DFT results

| compound | symmetry | theory | density [g/cm³] | energy above competing phases [meV/atom] | cohesive energy [eV/atom] | states at Fermi level [per eV per atom] |
|---|---|---|---|---|---|---|
| ZrMn4Al8 | I4/mmm | DFT (r2SCAN) | 4.51 | 33 | 3.99 | 0.48 |